Computed values

* In-Ga-Zn oxide (amorphous, 2:1:1 metal atomic ratio), In atom (with a share of the trapped electrons; neighbours O at 2.18, 2.26, 2.35 and 2.46 Å; nearest metal Zn at 2.60 Å; 4.01 Å from the defect) at interstitial H (charge -1; as a hydroxyl; nearest metals In at 2.5 Å, Zn at 2.5 Å, In at 2.6 Å, In at 2.6 Å and Zn at 2.7 Å): LAK on r²SCAN geometries (remark: such values missed their lab check, which had only other elements; a learned potential made the glass; metals trap two of the electrons, and in HSE06 such forms are almost never as stable as charge +1) ¹¹⁵In nuclear quadrupole coupling constant (C_Q) -425 MHz, ηQ 0.27
* Si(100)(2×1) with two Cl atoms per dimer (one on each Si), etch step (*Ge)2(*GeCl)SiCl + HCl(g) → (*Ge)(*GeCl)SiCl2 + *GeH (HCl breaking the Si-Ge back bond; Ge in place of three of the site's Si neighbours), lateral cell size: 1.18 nm²: r²SCAN+rVV10 (remark: not checked against measurements) pre-reaction adsorption energy (negative = favorable) -0.19 eV, ΔE (separated reactants → product) 0.22 eV
* gas-phase protolysis Ir(EtCp)(cod) + CH3OH → Ir(CH3O)(cod) + EtCpH, EtCpH: 1-ethylcyclopentadiene, cod: 1,5-cyclooctadiene: transition-state theory with Eckart tunneling on PBE0-D3(BJ)//ωB97X-D3(BJ) (remark: the same calculation in ωB97M-V missed its lab check on rates; in ωB97M-V at 300 °C it's limited by the products' separation, so only an upper bound; part of the path wasn't followed, so the barrier may be higher) log₁₀[k∞(100 °C)/(cm³ molec⁻¹ s⁻¹)] -34.3, log₁₀[k∞(200 °C)/(cm³ molec⁻¹ s⁻¹)] -28.6, log₁₀[k∞(300 °C)/(cm³ molec⁻¹ s⁻¹)] -25.0, log₁₀[k∞(400 °C)/(cm³ molec⁻¹ s⁻¹)] -23.0
* amorphous In-Ga-Zn oxide (In:Ga:Zn = 3:1:2), O atom (bonded to 2 In, 1 Ga and 1 Zn; 3.09 Å from the defect) at interstitial H (charge -1; as H on metal; nearest metals In at 1.7 Å, Zn at 2.4 Å, Zn at 2.4 Å, Zn at 2.5 Å and In at 2.8 Å): r²SCAN (remark: such values missed their lab check; a learned potential made the glass; usually not the lowest form at this charge) ¹⁷O quadrupole coupling constant (C_Q) -2.40 MHz, ηQ 0.74